DFT results

r²SCAN predicts that SrHgO2 (strontium mercury oxide) (R-3m) has an E_f of -1.83 eV atom⁻¹.
PBE gives intermetallic RhBe2 (I4/mmm) a net magnetization of 0.00 Bohr magnetons per atom.
r²SCAN predicts that low-temperature LaIr2Si2 has a room-temperature resistivity of 15.7 μΩ·cm.
r²SCAN gives Na3Y(BO3)2 (Pnma) a shear elastic modulus of 33.4 GPa and a tensile modulus of 86.6 GPa.
derived from G₀W₀@r2SCAN predicts that CaLa2GeCl4 (R-3m) has a computed Eg (G0W0) of 1.18 eV.
PBEsol predicts that intermetallic BaMgSn (P4/nmm) has a phonon-limited resistivity along the most conductive direction at 300 K of 48.01 μΩ·cm, an electrical resistivity anisotropy ratio (max/min) of 4.40, a phonon contribution to the electrical resistivity at 77 K (Ziman formula) of 12.63 μΩ·cm, a temperature coefficient of resistivity (TCR) due to electron-phonon scattering at 300 K of 0.35 % per K, a Drude scattering time τ at 300 K of 33.4 fs and a plasma frequency (PBEsol) of 1.50 eV.
r²SCAN gives K2Sn2O3 (I213) a highest hole effective mass in any crystal direction of 0.27 mₑ, an energy separation to the next band at the valence band maximum of 2.23 eV, a minimum interband spacing to the next-higher band over near-edge electron states of 0.00 eV, a smallest energy separation to the next band among states near the valence band maximum of 2.08 eV and a max(⟨me*⟩, ⟨mh*⟩) of 0.95 mₑ.
HSE06 predicts that LiLaSnSe4 (lithium lanthanum tin selenide) (Ama2) has a computed lowest direct bandgap of 2.51 eV.
r2SCAN+rVV10 predicts that LaReN2 (lanthanum rhenium nitride) (P4/mmm) has a mass density of 10.44 g/cm³, a ΔE vs. competing phases of -35 meV/atom, an E_coh of 6.58 eV atom⁻¹ and a total density of states (TDOS) at EF of 0.32 per eV per atom.
r2SCAN+rVV10 gives LiAuF4 (lithium tetrafluoroaurate) (Ibam) a net magnetization of 0.00 Bohr magnetons per atom.
r2SCAN+rVV10 predicts that ordered CsBr0.5Cl2.5 (P21/m) has an atomic volume of 33.4 A^3/atom.
HSE06 gives LaTeCl (Pnma) a computed lowest direct bandgap of 1.54 eV.
r2SCAN+rVV10 predicts that K2TeS2 (Cmc21) has a maximum thickness-mode coupling k_t² for longitudinal bulk acoustic waves of 13.5 %, a d33,max of 20.2 pC/N, a maximum longitudinal piezoelectric stress coefficient of 0.83 C/m2, a maximum piezoelectric voltage constant g33 of 167.3 mV m/N, a hydrostatic piezoelectric coefficient dh of 21.4 pC/N and a maximum shear piezoelectric coefficient of 34.3 pC/N.
r2SCAN+rVV10 predicts that YBi2S4Br (C2/m) has a mass density of 5.96 g/cm³, a ΔE vs. competing phases of 14 meV/atom and an E_coh of 4.04 eV atom⁻¹.
r²SCAN gives intermetallic LiMgHg (I4mm) a width of the photon-energy range with indefinite permittivity of 0.00 eV, a CIE 1976 a,b chroma of 4, a CIE L* of 87, a CIE a* of 2, a colour coordinate b* of -3 and a minimum ħω_p over polarizations of 5.83 eV.
PBE predicts that Sr3WP4 (I-43m) has a net magnetization of 0.00 Bohr magnetons per atom.
r2SCAN+rVV10 predicts that Cs2AgGeBr4Cl2 (I4/mmm) has an E_f of -1.32 eV atom⁻¹.
DD-r2SCANH with spin-orbit coupling predicts that In3I2Br (P-3m1) has a bandgap difference (lowest direct − fundamental, DD-r2SCANH) of 0.04 eV.
r²SCAN gives LiThGeAs (P4/nmm) an E_f of -0.98 eV atom⁻¹.
r²SCAN gives half-Heusler ScPtSb a static dielectric constant of 18.7.
r2SCAN+rVV10 gives MoSe2 (molybdenum diselenide) (C2/m) an atomic volume of 21.1 A^3/atom.
PBEsol gives intermetallic La2YGa2 (P4/mbm) a computed band gap Eg of 0.00 eV.
r²SCAN gives Li5AgSi2 (lithium silver silicide) (P-4m2) an E_f of -0.23 eV atom⁻¹.
DD-r2SCANH with spin-orbit coupling predicts that CdUO4 (cadmium uranate) (Cmmm) has a bandgap difference (lowest direct − fundamental, DD-r2SCANH) of 0.05 eV.